First-principles data

Task: estimate the HISS result for extra O atom at an interstitial site near the amorphous SiO2/amorphous InGaZnO4 interface (5.1 Å into the amorphous InGaZnO4 from interface 1, bonded to 1 O at charge +2, bonded to 1 Ga + 1 In + 1 Zn at charge 0) (remark: one site in one model; includes a wider rearrangement of the stack; the defect moves or rebonds away from this site; not converged with the cell's size; its depth differs with its charge; the same calculation in HSE06 missed its lab check).
Answer: transition level above valence band of amorphous InGaZnO4 (+2/0) 2.08 eV